With DFT (PBE), we obtain for Ca(BF4)F in C2/c a magnetic moment of 0.00 Bohr magnetons per atom. Calculations on MnGeTe2 in Pmn21 with r2SCAN+rVV10 yield a magnetic moment of 0.00 Bohr magnetons per atom. Calculations on MgSn3 in Pm-3m with DFT (PBE) yield a magnetic moment of 0.00 Bohr magnetons per atom. With r2SCAN+U, we obtain for Na2Li2Cr3F12 in P42/n (remark: the magnetic order is undecided) a magnetic moment of 0.53 Bohr magnetons per atom. With r2SCAN+D4, we obtain for HSF in P21 a magnetic moment of 0.00 Bohr magnetons per atom. Calculations on Mg6Ni3Cu in R32 with DFT (r2SCAN) yield a magnetic moment of 0.00 Bohr magnetons per atom. Calculations on MnGa in Pmma with DFT (r2SCAN) yield a magnetic moment of 0.00 Bohr magnetons per atom. Calculations on MnTcO4 in P2/c with DFT (r2SCAN) yield a magnetic moment of 0.00 Bohr magnetons per atom. With DFT (PBE), we obtain for CrSiS3 in Cmce a magnetic moment of 0.00 Bohr magnetons per atom. With DFT (PBE), we obtain for TlF in P213 a magnetic moment of 0.00 Bohr magnetons per atom. With DFT (r2SCAN), we obtain for Pr2BeMnO6 in R-3 (remark: 4f moments left out) a magnetic moment of 0.00 Bohr magnetons per atom. With vdW-DF-cx, we obtain for 2H-NbSe2 in P63/mmc a magnetic moment of 0.00 Bohr magnetons per atom. Calculations on CaNi2Ga in P63/mmc with r2SCAN+rVV10 yield a magnetic moment of 0.00 Bohr magnetons per atom. Calculations on Cs3SbTe4 in P-421c with DFT (r2SCAN) yield a magnetic moment of 0.00 Bohr magnetons per atom. With PBE+U, we obtain for BiFeO3 in P213 a magnetic moment of 0.00 Bohr magnetons per atom. Experiment gives BiFeO3 (perovskite) a saturation moment per atom of 0.01 μB (in a saturating field, 5 K, weak ferromagnetism of canted antiferromagnet, epitaxial film, SQUID magnetometry). Calculations on Y4Co2Zn3 in P2/m with DFT (r2SCAN) yield a magnetic moment of 0.15 Bohr magnetons per atom.